{"formula": "Br adatom layer on Al₃Sc(111) terminated by both Al and Sc atoms", "case": "1.16 nm² surface supercell", "xc": "optB88-vdW//rev-vdW-DF2", "remark": "not checked against measurements; lies above a mixture of thinner and denser layers in rev-vdW-DF2", "E_form per adsorbate (mean, 8.6 nm⁻², Br₂(g) reference) [eV]": -1.97}